Compound  Space group  System  Functional  Remark  Result
AuCuHf₄  C2/m  (001)-plane biaxial strain: -3%, cell clamped out of plane  PBEsol  -  density of states N(E) averaged over approximately EF ± 0.2 eV 0.477 states/eV per atom; E(ε) − E(0) 35.83 meV atom⁻¹; direction-averaged in-plane stress σip (positive for tension) -10.77 GPa
LaPrV2O6  P4/mmm  -  r2SCAN  -  density of states N(E) averaged over approximately EF ± 0.2 eV 0.816 states/eV per atom; spin polarisation in the vicinity of the Fermi level 100 %; largest single-site spin moment (m_max) 2.260 μB
CoFePtTi  P4mm  -  PBE  -  density of states N(E) averaged over approximately EF ± 0.2 eV 0.919 states/eV per atom; mean Fermi velocity ⟨vF⟩ 2.112 10⁵ m/s; spin polarisation in the vicinity of the Fermi level -69.14 %; largest single-site spin moment (m_max) 2.220 μB
AgF₆Ge  P1̄  -  PW91  -  density of states N(E) averaged over approximately EF ± 0.2 eV 0.625 states/eV per atom
ordered Cd₀.₅Zn₀.₅O  P4/mmm  keeping the MgZnO₂ lattice  PBE  doubtful  density of states N(E) averaged over approximately EF ± 0.2 eV 0.024 states/eV per atom
rock-salt NZr  Fm3̄m  +1.5% biaxial strain parallel to (001)  vdW-DF2  -  density of states N(E) averaged over approximately EF ± 0.2 eV 0.382 states/eV per atom; mean Fermi velocity ⟨vF⟩ 9.081 10⁵ m/s; E(ε) − E(0) 8.046 meV atom⁻¹; direction-averaged in-plane stress σip (positive for tension) 6.731 GPa
AlTa  Pm3̄m  -  LAK  -  density of states N(E) averaged over approximately EF ± 0.2 eV 0.866 states/eV per atom; mean Fermi velocity ⟨vF⟩ 4.825 10⁵ m/s
AlC₂HgSc₆  P4/mmm  -2.25% biaxial strain parallel to (001)  LDA (VWN)  -  density of states N(E) averaged over approximately EF ± 0.2 eV 0.669 states/eV per atom
AlB2-type B₂Y  -  -  optB88-vdW  -  density of states N(E) averaged over approximately EF ± 0.2 eV 0.312 states/eV per atom; mean Fermi velocity ⟨vF⟩ 6.090 10⁵ m/s
ordered Ti₀.₅Zr₀.₅N  P6̄m2  +3% biaxial strain parallel to (101̄0)  LDA  -  density of states N(E) averaged over approximately EF ± 0.2 eV 0.317 states/eV per atom; mean Fermi velocity ⟨vF⟩ 4.917 10⁵ m/s; E(ε) − E(0) 33.53 meV atom⁻¹; direction-averaged in-plane stress σip (positive for tension) 16.60 GPa
C₂N₃Ti₄V  R3m  -  LDA  -  density of states N(E) averaged over approximately EF ± 0.2 eV 0.380 states/eV per atom
S₂Se₂VZr  -  free-standing 2D crystal  PBE  -  density of states N(E) averaged over approximately EF ± 0.2 eV 0.518 states/eV per atom; spin polarisation in the vicinity of the Fermi level 82.62 %; largest single-site spin moment (m_max) 1.100 μB